First-principles data

When an O atom (neighbours Ga at 1.91 Å (which has 5 O), Zn at 2.07 Å (4 O), Zn at 2.08 Å (5 O), In at 2.31 Å (6 O), In at 2.43 Å (6 O)) in amorphous oxide with a metal composition of In:Ga:Zn = 2:1:3 (quenched sample #6, defects: none, rearranged to lower energy, broadening: 1 eV, energy calibration: measured ZnO peak) is calculated with r2SCAN with half a core hole (remark: such values missed their lab check; a learned potential made the glass), the O K-edge absorption threshold (taken at a cross-section of 0.25 Mb) is 531.67 eV, the E_centroid (O K-edge XAS, 528–548 eV) is 539.09 eV, the O K-edge NEXAFS peak position (1st of 3) is 533.2 eV, the O K-edge XAS peak position (peak 2 of 3) is 538.0 eV and the O K-edge absorption peak energy (3rd of 3 peaks) is 540.9 eV. When an O atom (neighbours Ga at 1.93 Å (which has 5 O), Ga at 1.96 Å (4 O), In at 2.10 Å (6 O), In at 2.28 Å (6 O); 3.58 Å from the defect) at an O vacancy (charge +2; the missing O was bonded to 3 Ga; nearest metals Ga at 1.6 Å, Ga at 2.4 Å, Ga at 3.1 Å, In at 3.3 Å and Ga at 3.6 Å) in amorphous oxide of In and Ga in the atomic ratio 1:5 (convolved with a 1 eV broadening function, energies calibrated on the observed peak of ZnO) is calculated with r2SCAN with a full core hole (remark: such values missed their lab check; a learned potential made the glass; includes a lasting rearrangement of the glass), the O K-edge absorption threshold (taken at a cross-section of 0.25 Mb) is 532.60 eV, the E_centroid (O K-edge XAS, 528–548 eV) is 538.70 eV, the O K-edge NEXAFS peak position (1st of 4) is 534.4 eV, the O K-edge XAS peak position (peak 2 of 4) is 536.6 eV, the O K-edge absorption peak energy (3rd of 4 peaks) is 540.4 eV and the energy position of peak 4 of 4 in the O K-edge X-ray absorption near-edge structure is 546.6 eV. We ran r2SCAN with half a core hole on an O atom (neighbours Ga at 1.86 Å (which has 4 O), Ga at 2.02 Å (5 O), In at 2.12 Å (6 O), In at 2.18 Å (6 O)) in amorphous oxide with a metal composition of In:Ga:Zn = 3:2:1 (melt-quench model no. 5, without defects, 1 eV smearing, energy calibration from the experimental ZnO peak position) (remark: such values missed their lab check; a learned potential made the glass) and found that its O K-edge absorption threshold (taken at a cross-section of 0.25 Mb) is 532.86 eV, its E_centroid (O K-edge XAS, 528–548 eV) is 539.21 eV, its O K-edge NEXAFS peak position (1st of 2) is 535.2 eV and its O K-edge XAS peak position (peak 2 of 2) is 540.1 eV. When an O atom (neighbours Zn at 1.95 Å (which has 4 O), In at 2.09 Å (6 O), In at 2.11 Å (6 O)) in amorphous In-Zn oxide (In:Zn = 2:1) (defect-free, quenched sample 2, 1 eV broadening, energy scale calibrated to ZnO's measured peak) is calculated with LAK with a full core hole on r2SCAN geometries (remark: such values missed their lab check; a learned potential made the glass), the O K-edge absorption threshold (taken at a cross-section of 0.25 Mb) is 530.91 eV, the E_centroid (O K-edge XAS, 528–548 eV) is 538.58 eV, the O K-edge NEXAFS peak position (1st of 5) is 532.6 eV, the O K-edge XAS peak position (peak 2 of 5) is 536.7 eV, the O K-edge absorption peak energy (3rd of 5 peaks) is 538.8 eV and the energy position of peak 4 of 5 in the O K-edge X-ray absorption near-edge structure is 541.5 eV. When the mean spectrum of 8 random O atoms in amorphous InGaZnO4 of low density (4.75 g/cm³) (defect-free, quenched sample 8, 1 eV broadening, energy scale calibrated to ZnO's measured peak) is calculated with r2SCAN with a full core hole (remark: such values missed their lab check; a learned potential made the glass), the O K-edge absorption threshold (taken at a cross-section of 0.25 Mb) is 531.64 eV, the E_centroid (O K-edge XAS, 528–548 eV) is 538.48 eV, the O K-edge NEXAFS peak position (1st of 2) is 533.7 eV and the O K-edge XAS peak position (peak 2 of 2) is 537.1 eV. We ran LAK with a full core hole on r2SCAN geometries on an O atom (neighbours Ga at 1.83 Å (which has 4 O), Ga at 1.87 Å (4 O), Zn at 2.07 Å (4 O)) in amorphous oxide of Ga and Zn in the atomic ratio 1:1 (melt-quench model no. 6, without defects, 1 eV smearing, energy calibration from the experimental ZnO peak position) (remark: such values missed their lab check; a learned potential made the glass) and found that its O K-edge absorption threshold (taken at a cross-section of 0.25 Mb) is 532.66 eV, its E_centroid (O K-edge XAS, 528–548 eV) is 538.36 eV and its O K-edge absorption peak energy (single peak) is 535.1 eV. We ran LAK with a full core hole on r2SCAN geometries on an O atom (neighbours Zn at 2.00 Å (which has 5 O), Zn at 2.02 Å (5 O), In at 2.14 Å (6 O), In at 2.21 Å (6 O)) in amorphous In-Ga-Zn oxide (In:Ga:Zn = 2:3:1) (defect-free, quenched sample 5, 1 eV broadening, energy scale calibrated to ZnO's measured peak) (remark: such values missed their lab check; a learned potential made the glass) and found that its O K-edge absorption threshold (taken at a cross-section of 0.25 Mb) is 531.46 eV, its E_centroid (O K-edge XAS, 528–548 eV) is 538.37 eV, its O K-edge NEXAFS peak position (1st of 3) is 532.7 eV, its O K-edge XAS peak position (peak 2 of 3) is 537.9 eV and its O K-edge absorption peak energy (3rd of 3 peaks) is 541.4 eV. When an O atom (of a hydroxyl; neighbours Ga at 1.93 Å (which has 4 O), Zn at 2.05 Å (4 O), In at 2.24 Å (6 O); H at 0.980 Å; 0.98 Å from the defect) at interstitial H (charge +1; as a hydroxyl; nearest metals Ga at 2.4 Å, Zn at 2.6 Å, In at 2.7 Å, Ga at 2.8 Å and In at 2.9 Å) in amorphous oxide with a metal composition of In:Ga:Zn = 2:2:1 (convolved with a 1 eV broadening function, energies calibrated on the observed peak of ZnO) is calculated with r2SCAN with a full core hole (remark: such values missed their lab check; a learned potential made the glass), the O K-edge absorption threshold (taken at a cross-section of 0.25 Mb) is 534.47 eV, the E_centroid (O K-edge XAS, 528–548 eV) is 539.52 eV and the O K-edge absorption peak energy (single peak) is 538.2 eV. When an O atom (neighbours Zn at 1.98 Å (which has 5 O), In at 2.06 Å (5 O), In at 2.11 Å (5 O)) in amorphous oxide with a metal composition of In:Ga:Zn = 4:1:1 (quenched sample #7, defects: none, rearranged to lower energy, broadening: 1 eV, energy calibration: measured ZnO peak) is calculated with r2SCAN with a full core hole (remark: such values missed their lab check; a learned potential made the glass), the O K-edge absorption threshold (taken at a cross-section of 0.25 Mb) is 531.23 eV, the E_centroid (O K-edge XAS, 528–548 eV) is 538.38 eV, the O K-edge NEXAFS peak position (1st of 2) is 534.1 eV and the O K-edge XAS peak position (peak 2 of 2) is 537.8 eV. When an O atom (neighbours Zn at 2.07 Å (which has 3 O), Zn at 2.11 Å (5 O), Zn at 2.11 Å (4 O), Zn at 2.14 Å (4 O), In at 2.24 Å (6 O); 2.58 Å from the defect) at an O vacancy (charge 0; the missing O was bonded to 4 Zn; nearest metals Zn at 1.7 Å, Zn at 1.7 Å, Zn at 1.8 Å, Zn at 2.4 Å and Zn at 3.2 Å) in amorphous oxide of In and Zn in the atomic ratio 1:5 (convolved with a 1 eV broadening function, energies calibrated on the observed peak of ZnO) is calculated with LAK with a full core hole on r2SCAN geometries (remark: such values missed their lab check; a learned potential made the glass), the O K-edge absorption threshold (taken at a cross-section of 0.25 Mb) is 531.89 eV, the E_centroid (O K-edge XAS, 528–548 eV) is 538.22 eV, the O K-edge NEXAFS peak position (1st of 2) is 533.9 eV and the O K-edge XAS peak position (peak 2 of 2) is 537.0 eV. We ran LAK with a full core hole on r2SCAN geometries on an O atom (neighbours Zn at 1.86 Å (which has 4 O), Zn at 1.88 Å (4 O), Zn at 1.91 Å (4 O)) in amorphous oxide of Ga and Zn in the atomic ratio 1:2 (melt-quench model no. 5, without defects, 1 eV smearing, energy calibration from the experimental ZnO peak position) (remark: such values missed their lab check; a learned potential made the glass) and found that its O K-edge absorption threshold (taken at a cross-section of 0.25 Mb) is 531.66 eV, its E_centroid (O K-edge XAS, 528–548 eV) is 538.45 eV, its O K-edge NEXAFS peak position (1st of 5) is 533.4 eV, its O K-edge XAS peak position (peak 2 of 5) is 536.1 eV, its O K-edge absorption peak energy (3rd of 5 peaks) is 538.9 eV and its energy position of peak 4 of 5 in the O K-edge X-ray absorption near-edge structure is 542.1 eV. We ran r2SCAN with a full core hole on an O atom (neighbours Zn at 1.92 Å (which has 3 O), Zn at 1.96 Å (4 O), Zn at 2.03 Å (4 O), Zn at 2.06 Å (5 O); 2.75 Å from the defect) at an O vacancy (charge +2; the missing O was bonded to 1 In and 3 Zn; nearest metals In at 2.3 Å, Zn at 2.4 Å, Zn at 2.5 Å, Zn at 2.7 Å and Zn at 3.3 Å) in amorphous In-Zn oxide (In:Zn = 1:2) (1 eV broadening, energy scale calibrated to ZnO's measured peak) (remark: such values missed their lab check; a learned potential made the glass) and found that its O K-edge absorption threshold (taken at a cross-section of 0.25 Mb) is 532.05 eV, its E_centroid (O K-edge XAS, 528–548 eV) is 538.56 eV, its O K-edge NEXAFS peak position (1st of 2) is 533.9 eV and its O K-edge XAS peak position (peak 2 of 2) is 540.4 eV. When a hydroxyl's O at interstitial H (charge +1) in amorphous oxide with a metal composition of In:Ga:Zn = 3:1:1 is calculated with LAK with a full core hole on r2SCAN geometries (remark: such values missed their lab check; a learned potential made the glass; some sites aren't minima in HSE06; some sites include a lasting rearrangement of the glass), the mean of 32 site-resolved O K-edge NEXAFS onsets (threshold of 0.25 Mb, spectra broadened by 1 eV and calibrated to the experimental peak of ZnO) is 533.33 eV, the lower end of the range of oxygen K-edge onsets across 32 sites (defined at 0.25 Mb, 1 eV spectral broadening, energy axis calibrated with the measured ZnO peak) is 532.31 eV, the photon energy at which the O K-edge absorption cross-section rises to 0.25 Mb (highest of 32 sites, 1 eV broadening, calibrated on the experimental ZnO peak) is 534.08 eV, the 1σ dispersion in the onset position of the oxygen K absorption edge over 32 sites is 0.40 eV, the onset energy of oxygen K-shell absorption (0.25 Mb crossing, 1 eV spectral broadening, calibrated with the measured ZnO peak, average of the 5 atoms with bonds to 2 In and 1 Zn) is 533.30 eV and the O K-edge XAS onset energy averaged over the 13 sites coordinated by 3 In (at a cross section of 0.25 Mb, broadened by 1 eV, aligned to the experimental ZnO peak) is 533.28 eV. When an O atom (neighbours Ga at 1.88 Å (which has 4 O), Zn at 2.06 Å (4 O), In at 2.15 Å (6 O), In at 2.44 Å (6 O)) in amorphous In-Ga-Zn oxide (In:Ga:Zn = 1:1:2) (defect-free, quenched sample 5, 1 eV broadening, energy scale calibrated to ZnO's measured peak) is calculated with LAK with a full core hole on r2SCAN geometries (remark: such values missed their lab check; a learned potential made the glass), the O K-edge absorption threshold (taken at a cross-section of 0.25 Mb) is 532.18 eV, the E_centroid (O K-edge XAS, 528–548 eV) is 538.16 eV, the O K-edge NEXAFS peak position (1st of 2) is 534.1 eV and the O K-edge XAS peak position (peak 2 of 2) is 537.0 eV. When an O atom (neighbours Zn at 1.87 Å (which has 4 O), Ga at 1.95 Å (5 O), Zn at 2.07 Å (4 O), In at 2.28 Å (5 O); 2.17 Å from the defect) at an O vacancy (charge +2; the missing O was bonded to 1 In, 1 Ga and 2 Zn; nearest metals Zn at 1.9 Å, Ga at 2.0 Å, In at 2.0 Å, Zn at 2.7 Å and Zn at 3.7 Å) in amorphous oxide with a metal composition of In:Ga:Zn = 2:1:1 (convolved with a 1 eV broadening function, energies calibrated on the observed peak of ZnO) is calculated with LAK with a full core hole on r2SCAN geometries (remark: such values missed their lab check; a learned potential made the glass; includes a lasting rearrangement of the glass), the O K-edge absorption threshold (taken at a cross-section of 0.25 Mb) is 531.75 eV, the E_centroid (O K-edge XAS, 528–548 eV) is 538.66 eV, the O K-edge NEXAFS peak position (1st of 2) is 534.7 eV and the O K-edge XAS peak position (peak 2 of 2) is 545.1 eV. We ran r2SCAN with a full core hole on an O atom (of a hydroxyl; neighbours In at 2.16 Å (which has 6 O), In at 2.22 Å (5 O), In at 2.46 Å (6 O); H at 0.970 Å; 0.97 Å from the defect) at interstitial H (charge +1; as a hydroxyl; nearest metals In at 2.5 Å, In at 2.6 Å, In at 2.6 Å, In at 2.8 Å and In at 3.1 Å) in amorphous oxide with a metal composition of In:Ga:Zn = 10:1:1 (convolved with a 1 eV broadening function, energies calibrated on the observed peak of ZnO) (remark: such values missed their lab check; a learned potential made the glass; includes a lasting rearrangement of the glass) and found that its O K-edge absorption threshold (taken at a cross-section of 0.25 Mb) is 533.16 eV, its E_centroid (O K-edge XAS, 528–548 eV) is 539.25 eV, its O K-edge NEXAFS peak position (1st of 3) is 535.3 eV, its O K-edge XAS peak position (peak 2 of 3) is 540.0 eV and its O K-edge absorption peak energy (3rd of 3 peaks) is 541.6 eV. We ran r2SCAN with half a core hole on an O atom (neighbours Ga at 1.89 Å (which has 5 O), Ga at 1.90 Å (5 O), Zn at 1.90 Å (5 O)) in amorphous oxide of Ga and Zn in the atomic ratio 5:1 (melt-quench model no. 2, without defects, 1 eV smearing, energy calibration from the experimental ZnO peak position) (remark: such values missed their lab check; a learned potential made the glass) and found that its O K-edge absorption threshold (taken at a cross-section of 0.25 Mb) is 532.23 eV, its E_centroid (O K-edge XAS, 528–548 eV) is 539.62 eV, its O K-edge NEXAFS peak position (1st of 2) is 534.7 eV and its O K-edge XAS peak position (peak 2 of 2) is 541.9 eV. We ran LAK with a full core hole on r2SCAN geometries on an O atom (neighbours Ga at 1.88 Å (which has 4 O), Ga at 1.96 Å (5 O), Ga at 2.02 Å (5 O); 2.61 Å from the defect) at an O vacancy (charge +2; the missing O was bonded to 1 In and 2 Ga; nearest metals In at 1.8 Å, Ga at 2.2 Å, Ga at 2.5 Å, In at 3.2 Å and Ga at 3.5 Å) in amorphous oxide with a metal composition of In:Ga:Zn = 1:4:1 (convolved with a 1 eV broadening function, energies calibrated on the observed peak of ZnO) (remark: such values missed their lab check; a learned potential made the glass; includes a lasting rearrangement of the glass) and found that its O K-edge absorption threshold (taken at a cross-section of 0.25 Mb) is 532.07 eV, its E_centroid (O K-edge XAS, 528–548 eV) is 538.40 eV, its O K-edge NEXAFS peak position (1st of 4) is 533.9 eV, its O K-edge XAS peak position (peak 2 of 4) is 536.3 eV, its O K-edge absorption peak energy (3rd of 4 peaks) is 538.4 eV and its energy position of peak 4 of 4 in the O K-edge X-ray absorption near-edge structure is 541.3 eV. When a random O atom in amorphous In-Ga-Zn oxide (In:Ga:Zn = 5:1:3) (defect-free) is calculated with LAK with a full core hole on r2SCAN geometries (remark: such values missed their lab check; a learned potential made the glass), the onset energy of oxygen K-shell absorption (0.25 Mb crossing, 1 eV spectral broadening, calibrated with the measured ZnO peak, average of the 5 atoms with bonds to 2 In and 1 Zn) is 531.24 eV, the onset energy of oxygen K-shell absorption (0.25 Mb crossing, 1 eV spectral broadening, calibrated with the measured ZnO peak, average of the 10 atoms with bonds to 2 In and 2 Zn) is 531.66 eV, the onset energy of oxygen K-shell absorption (0.25 Mb crossing, 1 eV spectral broadening, calibrated with the measured ZnO peak, average of the 8 atoms with bonds to 3 In and 1 Zn) is 531.55 eV, the site-averaged O K-edge XANES onset energy (3 sites with 1 In, 1 Ga, and 2 Zn nearest neighbors, 0.25 Mb cross-section criterion, 1 eV broadening, energy scale aligned with the measured ZnO peak) is 532.05 eV and the onset energy of oxygen K-shell absorption (0.25 Mb crossing, 1 eV spectral broadening, calibrated with the measured ZnO peak, average of the 3 atoms with bonds to 1 In and 3 Zn) is 531.73 eV. When an O atom (neighbours Ga at 1.82 Å (which has 4 O), In at 2.12 Å (6 O), In at 2.15 Å (6 O)) in amorphous oxide of In and Ga in the atomic ratio 1:2 (melt-quench model no. 6, without defects, 1 eV smearing, energy calibration from the experimental ZnO peak position) is calculated with r2SCAN with half a core hole (remark: such values missed their lab check; a learned potential made the glass), the O K-edge absorption threshold (taken at a cross-section of 0.25 Mb) is 531.76 eV, the E_centroid (O K-edge XAS, 528–548 eV) is 539.15 eV, the O K-edge NEXAFS peak position (1st of 5) is 533.8 eV, the O K-edge XAS peak position (peak 2 of 5) is 537.9 eV, the O K-edge absorption peak energy (3rd of 5 peaks) is 540.8 eV and the energy position of peak 4 of 5 in the O K-edge X-ray absorption near-edge structure is 543.3 eV. When an O atom (neighbours Ga at 1.87 Å (which has 4 O), In at 2.10 Å (6 O), In at 2.13 Å (6 O)) in amorphous oxide of In and Ga in the atomic ratio 2:1 (quenched sample #5, defects: none, rearranged to lower energy, broadening: 1 eV, energy calibration: measured ZnO peak) is calculated with r2SCAN with half a core hole (remark: such values missed their lab check; a learned potential made the glass), the O K-edge absorption threshold (taken at a cross-section of 0.25 Mb) is 531.77 eV, the E_centroid (O K-edge XAS, 528–548 eV) is 538.70 eV, the O K-edge NEXAFS peak position (1st of 4) is 533.6 eV, the O K-edge XAS peak position (peak 2 of 4) is 535.6 eV, the O K-edge absorption peak energy (3rd of 4 peaks) is 537.6 eV and the energy position of peak 4 of 4 in the O K-edge X-ray absorption near-edge structure is 541.1 eV. When the mean spectrum of 64 random O atoms in amorphous oxide with a metal composition of In:Ga:Zn = 1:3:6 (without defects, with a broadening of 1 eV, energy calibration based on the measured peak position of ZnO) is calculated with r2SCAN with half a core hole (remark: such values missed their lab check; a learned potential made the glass), the O K-edge absorption threshold (taken at a cross-section of 0.25 Mb) is 532.10 eV, the E_centroid (O K-edge XAS, 528–548 eV) is 538.92 eV and the O K-edge absorption peak energy (single peak) is 537.5 eV. We ran LAK with a full core hole on r2SCAN geometries on an O atom (neighbours In at 2.03 Å (which has 4 O), In at 2.13 Å (6 O), In at 2.15 Å (5 O)) in In2O3 (amorphous) (melt-quench model no. 7, without defects, 1 eV smearing, energy calibration from the experimental ZnO peak position) (remark: such values missed their lab check; a learned potential made the glass) and found that its O K-edge absorption threshold (taken at a cross-section of 0.25 Mb) is 530.71 eV, its E_centroid (O K-edge XAS, 528–548 eV) is 538.25 eV, its O K-edge NEXAFS peak position (1st of 3) is 533.0 eV, its O K-edge XAS peak position (peak 2 of 3) is 539.3 eV and its O K-edge absorption peak energy (3rd of 3 peaks) is 545.8 eV. When an O atom (neighbours Ga at 1.89 Å (which has 5 O), In at 2.14 Å (6 O), In at 2.21 Å (6 O), In at 2.37 Å (5 O)) in amorphous oxide with a metal composition of In:Ga:Zn = 3:1:2 (melt-quench model no. 7, without defects, 1 eV smearing, energy calibration from the experimental ZnO peak position) is calculated with r2SCAN with half a core hole (remark: such values missed their lab check; a learned potential made the glass), the O K-edge absorption threshold (taken at a cross-section of 0.25 Mb) is 531.72 eV, the E_centroid (O K-edge XAS, 528–548 eV) is 538.81 eV, the O K-edge NEXAFS peak position (1st of 2) is 533.9 eV and the O K-edge XAS peak position (peak 2 of 2) is 538.8 eV. When an O atom (neighbours In at 2.12 Å (which has 5 O), In at 2.17 Å (5 O), In at 2.22 Å (6 O)) in amorphous oxide of In and Zn in the atomic ratio 5:1 (melt-quench model no. 6, without defects, 1 eV smearing, energy calibration from the experimental ZnO peak position) is calculated with LAK with a full core hole on r2SCAN geometries (remark: such values missed their lab check; a learned potential made the glass), the O K-edge absorption threshold (taken at a cross-section of 0.25 Mb) is 531.32 eV, the E_centroid (O K-edge XAS, 528–548 eV) is 537.84 eV, the O K-edge NEXAFS peak position (1st of 2) is 533.1 eV and the O K-edge XAS peak position (peak 2 of 2) is 539.2 eV. When an O atom (neighbours Zn at 1.95 Å (which has 4 O), Ga at 2.15 Å (5 O), In at 2.18 Å (6 O), In at 2.24 Å (6 O); 3.5 Å from the defect) at an O vacancy (charge 0; the missing O was bonded to 2 Ga and 1 Zn; nearest metals Ga at 1.3 Å, Zn at 1.9 Å, Ga at 2.7 Å, Zn at 2.8 Å and In at 3.4 Å) in amorphous In-Ga-Zn oxide (In:Ga:Zn = 2:1:2) (1 eV broadening, energy scale calibrated to ZnO's measured peak) is calculated with r2SCAN with a full core hole (remark: such values missed their lab check; a learned potential made the glass; includes a lasting rearrangement of the glass), the O K-edge absorption threshold (taken at a cross-section of 0.25 Mb) is 531.77 eV, the E_centroid (O K-edge XAS, 528–548 eV) is 538.19 eV, the O K-edge NEXAFS peak position (1st of 3) is 533.6 eV, the O K-edge XAS peak position (peak 2 of 3) is 538.0 eV and the O K-edge absorption peak energy (3rd of 3 peaks) is 540.9 eV. We ran r2SCAN with a full core hole on an O atom (neighbours Ga at 1.82 Å (which has 4 O), Zn at 1.93 Å (4 O), Zn at 1.94 Å (4 O)) in amorphous oxide of Ga and Zn in the atomic ratio 2:1 (melt-quench model no. 2, without defects, 1 eV smearing, energy calibration from the experimental ZnO peak position) (remark: such values missed their lab check; a learned potential made the glass) and found that its O K-edge absorption threshold (taken at a cross-section of 0.25 Mb) is 532.41 eV, its E_centroid (O K-edge XAS, 528–548 eV) is 538.38 eV, its O K-edge NEXAFS peak position (1st of 2) is 535.5 eV and its O K-edge XAS peak position (peak 2 of 2) is 542.5 eV. We ran r2SCAN with half a core hole on an O atom (neighbours Ga at 1.93 Å (which has 6 O), Ga at 1.94 Å (5 O), In at 2.04 Å (5 O)) in amorphous oxide of In and Ga in the atomic ratio 3:1 (melt-quench model no. 5, without defects, 1 eV smearing, energy calibration from the experimental ZnO peak position) (remark: such values missed their lab check; a learned potential made the glass) and found that its O K-edge absorption threshold (taken at a cross-section of 0.25 Mb) is 531.89 eV, its E_centroid (O K-edge XAS, 528–548 eV) is 539.02 eV, its O K-edge NEXAFS peak position (1st of 2) is 534.6 eV and its O K-edge XAS peak position (peak 2 of 2) is 540.0 eV. We ran LAK with a full core hole on r2SCAN geometries on the mean spectrum of 8 random O atoms in amorphous oxide with a metal composition of In:Ga:Zn = 1:1:4 (melt-quench model no. 6, without defects, 1 eV smearing, energy calibration from the experimental ZnO peak position) (remark: such values missed their lab check; a learned potential made the glass) and found that its O K-edge absorption threshold (taken at a cross-section of 0.25 Mb) is 532.13 eV, its E_centroid (O K-edge XAS, 528–548 eV) is 538.62 eV and its O K-edge absorption peak energy (single peak) is 534.6 eV. When an O atom (neighbours Ga at 1.84 Å (which has 4 O), Ga at 1.94 Å (6 O), Ga at 2.02 Å (6 O), Ga at 2.22 Å (5 O)) in amorphous Ga2O3 (defect-free, quenched sample 8, 1 eV broadening, energy scale calibrated to ZnO's measured peak) is calculated with r2SCAN with half a core hole (remark: such values missed their lab check; a learned potential made the glass), the O K-edge absorption threshold (taken at a cross-section of 0.25 Mb) is 533.26 eV, the E_centroid (O K-edge XAS, 528–548 eV) is 539.74 eV, the O K-edge NEXAFS peak position (1st of 3) is 535.7 eV, the O K-edge XAS peak position (peak 2 of 3) is 539.9 eV and the O K-edge absorption peak energy (3rd of 3 peaks) is 543.2 eV. We ran r2SCAN with a full core hole on an O atom (neighbours Ga at 1.90 Å (which has 4 O), Zn at 2.10 Å (4 O), In at 2.22 Å (5 O), In at 2.26 Å (6 O); 2.76 Å from the defect) at an O vacancy (charge +2; the missing O was bonded to 2 In, 1 Ga and 1 Zn; nearest metals Zn at 2.2 Å, In at 2.3 Å, In at 2.3 Å, Ga at 2.9 Å and Ga at 3.2 Å) in amorphous oxide with a metal composition of In:Ga:Zn = 1:3:2 (convolved with a 1 eV broadening function, energies calibrated on the observed peak of ZnO) (remark: such values missed their lab check; a learned potential made the glass) and found that its O K-edge absorption threshold (taken at a cross-section of 0.25 Mb) is 531.70 eV, its E_centroid (O K-edge XAS, 528–548 eV) is 538.36 eV, its O K-edge NEXAFS peak position (1st of 3) is 534.5 eV, its O K-edge XAS peak position (peak 2 of 3) is 538.8 eV and its O K-edge absorption peak energy (3rd of 3 peaks) is 541.7 eV.